Crystal & Space group & Method & Heat of formation [eV atom⁻¹] \\
\hline
NiFeF$_{5}$ & P$\bar{1}$, No. 2 & r2SCAN & -2.4 \\